Crystal  System  Method  Mean platinum–amine nitrogen bond length [Å]  Mean bond length ⟨Pt–OH⟩ [Å]  Average platinum–water bond length [Å]  Number of H-bonds donated to outer-shell waters  Number of H-bonds accepted by the solute from the outer waters
[Pt(NH$_{2}$OH)(OH)(H$_{2}$O)$_{2}$]+ (solvent: water)  square planar, singlet, ligand bound by 1 amine N, protonated at O on N; ligand, in any protonation state: hydroxylamine  B3LYP-D4/C-PCM with 12 explicit outer waters  2.030  2.015  2.076  7  3